PET-OMat-S+D3(BJ) (machine-learned potential) predicts that Hf2SeS3 (P-3m1) has a mixing enthalpy with respect to P-3m1 HfS2 and P-3m1 HfSe2 of 3.273 meV/atom.